{"formula": "(001) YIrSn surface", "sg": "#62", "case": "film thickness 8.0 Å", "xc": "DFT (PBEsol)", "E_surf [J m⁻²]": 1.5}